Simulation summary

bare β-Si3N4(0001), reaction InMe3 → InMe2* + Me* (dissociative adsorption), 1.50 nm² supercell by r²SCAN+rVV10 (remark: other bonds change too) -> zero-point correction to the reaction energy (from the separated reactants to the product) 0.15 eV
H-passivated Si(001)-(2×1) with nonrebonded SB step edges, reaction BCl3(g) + H* → BCl2* + HCl(g) (exchange with a surface group; the two bonds swap partners) at a surface Si atom at a step's edge, 4.73 nm² surface cell by ωB97M-V//r²SCAN+rVV10 with a CCSD(T) cluster correction (remark: not checked against measurements) -> adsorption energy of the reactant before it reacts (negative values mean binding) -0.36 eV, ΔE_rxn from the separated reactants to the separated products 0.50 eV, reaction energy ΔE, separated reactants → adsorbed products (before desorption) 0.28 eV, energy required to desorb the gaseous product 0.22 eV
C7H7N2⁺(aq), singlet, protonated at ring N ×2; ligand, in any protonation state: benzimidazole by ωB97M-V/SMD//B3LYP-D4 with 12 explicit outer waters -> average net IAO charge on all outer waters combined 0.18 e
the gas-phase dissociative electron attachment e⁻ + TiF2Cl2 → TiF2Cl + Cl⁻ by r²SCAN-D4//ωB97X-D3(BJ) (remark: not checked against measurements) -> thermodynamic threshold energy at 0 K 0.71 eV
conversion of [Ag(H2O)4]⁺ plus C2H8N2 to [Ag(C2H8N2)(H2O)2]⁺ plus 2 H2O in aqueous medium, ligand, in any protonation state: ethylenediamine by r²SCAN-D4/SMD//B3LYP-D4 with 12 explicit outer waters (remark: the same calculation in ωB97M-V/SMD missed its lab check; the method's mean absolute error on like measurements is 1.9 log units; a structure keeps a stray imaginary mode) -> log10 of the stability constant at 25 °C 4.1
W(CH3)2(CH)* → W(CH3)2* + CH* on W(110) by r²SCAN+rVV10//rev-vdW-DF2 (remark: the same calculation in rev-vdW-DF2 missed its lab check; the saddle has no imaginary mode on a rigid slab; the barrier may be too low, as DFT didn't follow the whole path) -> activation barrier relative to the adsorbed reactant 0.42 eV
an adlayer of atomic Cl on Ru/Si-terminated CsCl-type RuSi(110), 0.97 nm² cell by rev-vdW-DF2 -> work function at an adsorbate density of 8.2 nm⁻² 6.13 eV, mean atoms-in-molecules (Bader) net charge per adsorbate at 8.2 per square nanometre -0.56 e, work function at an adsorbate density of 9.3 nm⁻² 5.95 eV, mean atoms-in-molecules (Bader) net charge per adsorbate at 9.3 per square nanometre -0.56 e, work function at an adsorbate density of 10.3 nm⁻² 5.96 eV, mean atoms-in-molecules (Bader) net charge per adsorbate at 10.3 per square nanometre -0.56 e
a-Ta3N5, reaction Ta-N + HF → Ta-F + H-N of one molecule with one Ta-N bond, for one 2.07 Å Ta–N linkage taken as typical, its attacked Ta starting with 5 bonds to N and its outgoing N with 3 to Ta at 103° and 121° to the linkage, once the molecule has reacted by r²SCAN+rVV10 (remark: a learned potential made the glass; other bonds change too; the molecule splits at another bond first; the attacked bond doesn't fully break) -> internuclear distance r between the attacked tantalum and the leaving nitrogen 2.18 Å, Ta(attacked)–F(molecule) distance 2.38 Å, distance between the F of the molecule and the transferred H 2.19 Å, r(leaving N···transferred H) 1.06 Å
gas-phase dissociative electron attachment e⁻ + AlMe2(OSiH3) → AlMe2⁻ + SiH3O by r²SCAN-D4//ωB97X-D3(BJ) (remark: not checked against measurements) -> thermodynamic threshold energy at 0 K 4.92 eV
Co2Al9 (P21/c), r2SCAN structure, axes a < b < c by PBEsol + Boltzmann transport with a constant mean free path (remark: the same calculation in r2SCAN missed its lab check; so anisotropic that a polycrystal's value can lie far from the mean) -> Hall carrier concentration nH at 295 K (from the magnitude of the mean RH) 2.51 ×10²² cm⁻³, Hall mobility μH at 295 K per nanometer of mean free path 0.993 cm²/Vs
gas-phase dissociative electron attachment e⁻ + c-C4H3F5 → C4H3F4 (SMILES F[C]1CC(F)C1(F)F) + F⁻, parent molecule: 1,1,2,2,3-pentafluorocyclobutane by B2GP-PLYP-D3(BJ)//ωB97X-D3(BJ) (remark: not checked against measurements) -> thermodynamic threshold energy at 0 K 1.63 eV
CH3OH + Br → CH3O + HBr reaction with all species adsorbed on Mo(321) by harmonic transition-state theory on r²SCAN+rVV10//rev-vdW-DF2 (remark: the same calculation in rev-vdW-DF2 missed its lab check on barriers) -> log10 k_fwd (s⁻¹ per site, unit coverages) at 200 °C 0.7, log10 k_fwd (s⁻¹ per site, unit coverages) at 300 °C 2.8, log10 k_fwd (s⁻¹ per site, unit coverages) at 400 °C 4.3, log10 of the reverse rate coefficient in s⁻¹ per surface site at 300 °C, for unit coverages of the reacting species 11.3
free-standing (100) slab of polar orthorhombic (Pca21) ZrO2 with 6 cation layers, polar along c, each face carrying 4 H2O per 26 Å² surface cell by one-shot HSE06 on r²SCAN+rVV10 orbitals and geometries (remark: not checked against measurements; some molecules are loosely bound and turn easily; sensitive to the arrangement of H; the k-mesh can miss a band edge) -> ionisation potential referenced to the higher of the two faces' vacuum levels 8.13 eV, lower of the two faces' vacuum levels minus the valence band edge energy 6.57 eV, electron affinity referenced to the higher of the slab's two vacuum levels 2.47 eV, electron affinity of the surface with the lower vacuum level 0.92 eV, calculated E_gap (counting any surface states) 5.7 eV
[WO(H2PO4)2(OH)2(H2O)] species in an aqueous medium, distorted octahedral, singlet, ligand bound by 2 phosphoryl O, protonated at phosphoryl O ×4; ligand, in any protonation state: phosphate by ωB97M-V/SMD//B3LYP-D4 with no outer waters -> W IAO atomic charge 2.15 e, mean q_IAO per H2PO4 ligand -0.56 e, aqua ligand charge (IAO) 0.15 e, mean IAO fragment charge per hydroxido ligand -0.31 e, IAO atomic charge of the oxido ligand -0.55 e, most positive H atomic charge (IAO) 0.448 e
O at an interstitial site in low-density amorphous InGaZnO4, ρ = 5.24 g cm⁻³, peroxide-type site, coordination in charge state 0: O_a (Ga 1.93 Å, In 2.28 Å), O_b (Zn 1.96 Å, In 2.22 Å) by HSE06 (relaxed in HSE06) (remark: a learned potential made the glass; not checked against measurements, and a related check on crystals missed; one site in one model; a lower form of another sort isn't counted) -> effective correlation energy U -0.66 eV
intermediate of the gas-phase protolysis Pt(MeCp)(CH3)3 + HI → Pt(MeCp)(CH3)2I + CH4, 2S + 1 = 1, sole reacting bonds: old Pt-C, new H-C by ωB97X-D3(BJ) -> H–C distance (bond formed in the reaction) 1.15 Å, MBO(H–C) for the bond formed during the reaction 0.73
product complex (PC) of Si(CH3)3(OCH3)(g) + HOSiH2OSiH2OH(g) → Si(CH3)3(OSiH2OSiH2OH)(g) + CH3OH(g), singlet; path: proton relay through the neighboring OH; second reactant: a molecular model of a pair of neighbouring silanols; surface modeled: silica by ωB97M-V//ωB97X-D3(BJ) (remark: not checked against measurements) -> enthalpy relative to the separated reactants at 298 K -64.7 kJ/mol
gas-phase dissociation WF6(NHMe2)⁻ (in loosely held pieces) → WF5(NHMe2) + F⁻ by ωB97M-V//ωB97X-D3(BJ) (remark: not checked against measurements) -> dissociation energy D_0 3.25 eV
N segregated at the Σ9 (221)[1-10] symmetric tilt grain boundary in fcc Ir, lowest-energy site, one solute atom per 0.89 nm² by DFT-r2SCAN -> r_min(N–Ir) measured from the solute 2.03 Å, Bader charge of solute N -0.90 e, Voronoi cell volume of the N solute 10.9 Å^3
Lu5In3 (P63/mcm), r2SCAN structure by DFT-PBEsol (remark: a lower, magnetic state may exist) -> mean Fermi velocity vF 1.90 ×10⁵ m/s
amorphous Al2O3 with 7.2 OH per nm², WCl5 adsorbed on a full inhibitor layer of acetic acid (bound by AcOH + OH* → C2H3O2* + H2O; 5.4 per nm²), 1.11 nm² cell by rev-vdW-DF2//r²SCAN+rVV10 (remark: not checked against measurements; one patch of a glass that a learned potential made; the reference layer relaxed to a lower form; the slab has a lower form) -> energy change on adsorption of the intact molecule (negative if bound) -1.10 eV
surface reaction Zn(C2H5)(ads) + H(ads) → Zn(ads) + C2H6(ads) on Ni(111) by harmonic transition-state theory on rev-vdW-DF2 (remark: this method missed its lab check on barriers) -> log10 k_fwd (s⁻¹ per site, unit coverages) at 200 °C -1.6, log10 k_fwd (s⁻¹ per site, unit coverages) at 300 °C 1.0, log10 k_fwd (s⁻¹ per site, unit coverages) at 400 °C 2.8, log10 of the reverse rate coefficient in s⁻¹ per surface site at 300 °C, for unit coverages of the reacting species 0.4
Sb at the Cu(111)/β-Si3N4(0001) coincidence interface, one solute per 0.50 nm² of interface, lattice-matched at 9:1 surface cells with a 0° twist, mismatch strain of -0.3% and -0.3% taken up by Si3N4 by DFT-r2SCAN (remark: not checked against measurements; an idealized interface, with no sites tried inside the Si3N4; the conductor would break within itself first; the fracture surfaces are metastable) -> surface segregation energy, substitutional solute in bulk Cu to the Cu fracture surface, negative if bound -2.26 eV
rutile germanium dioxide, Al(Ge)–H(i), charge 0, atom: O with 1 H at 0.99 Å, 1 Al at 1.99 Å and 2 Ge at 1.99 to 2.03 Å, 1.0 Å from the defect by DFT-r2SCAN -> QTAIM atomic charge of O in the ground state -1.36 e, Bader charge difference Δq of O (defective minus pristine crystal) -0.07 e
oxygen vacancy near the interface between nitrided SiO2 and the polar faces of 4H-SiC, 0.4 Å into the amorphous SiO2 from interface 1, the Si face, (0001), of 4H-SiC against nitrided SiO2, total charge 0, reaction: Si-Si + H2 → Si-H + H-Si by DFT-HSE06 (remark: one path at one site in one model; may include a change elsewhere in the stack; not checked against measurements) -> initial-state energy relative to the isolated neutral site and gas-phase H2 0.07 eV, ΔETS vs. neutral site + H2(g) 1.97 eV, final-state energy on the reaction path, measured from the unreacted neutral site and isolated H2 -0.23 eV
bilayer of α-In2Se3-type Ga2Se3 (fourfold side down) on α-In2Se3-type Ga2Se3 (fourfold side up) in AcBbA BaAcB stacking, site letters run upward through the stack, cations lowercase and anions uppercase by DFT (LDA) (remark: not checked against measurements) -> VB edge position relative to E_vac on the upper side -6.166 eV, EC − E_vac,top -5.367 eV
oxygen vacancy near the interface of silicon (001) with SiO2, 1.3 Å into the amorphous SiO2 from interface 1, total charge +1, reaction: Si-H-Si → Si-Si + H on a nearby anion by r²SCAN + transition-state theory with a kT/h prefactor (remark: one path at one site in one model; the products have a lower arrangement; not checked against measurements) -> base-10 logarithm of the reverse rate constant (s⁻¹) including zero-point energy at 125 °C -3.3, base-10 logarithm of the reverse rate constant (s⁻¹) including zero-point energy at 400 °C 3.5
monoclinic hafnium oxide, point defect V(Hf), total magnetic moment 0 μB for q = -2 and 1 μB for q = -3, metastable configuration at q = -2 by DD-r²SCAN (remark: one charge is never the lowest (negative U); a lower electronic state was found; one vibration describes it poorly; the host also self-traps holes; such barriers missed their lab check, and real ones can be far lower) -> hole capture barrier Eb (classical, CCD, initial charge state q = -3) 0.10 eV, Marcus hole-capture barrier, q = -3 0.18 eV
gas-phase ion-pair formation e⁻ + c-C5HF7 → C5HF6⁺ (SMILES F[C]1C(F)=CC(F)(F)C1(F)F) + F⁻ + e⁻, parent molecule: 1,3,3,4,4,5,5-heptafluorocyclopentene by r²SCAN-D4//ωB97X-D3(BJ) (remark: not checked against measurements) -> thermodynamic threshold energy at 0 K 9.90 eV
Ga/Ta-codoped ZrO2 in the antipolar Pbca phase, 6.25 cation% Ga and 6.25 cation% Ta, zero stress, one Zr28Ga2Ta2O64 special quasirandom structure (SQS) by DFT (LDA) (remark: not checked against measurements) -> energy difference from the polar Pca2_1 phase, E − E(Pca2_1) 0.4 meV per formula unit
Zn(C2H5)(ads) → Zn(ads) + C2H5(ads) on Cu(111) by RPBE//rev-vdW-DF2 -> activation barrier relative to the adsorbed reactant 1.33 eV
TiO2 in its rutile form, (101) film at +0.5% biaxial strain, space group P21/c, the ideal rutile cell's axes by DFT (LDA) (remark: not checked against measurements; undoped rutile TiO2 comes out much too soft) -> ionic polarisation (point-charge model, formal valences) 0.0 μC cm⁻²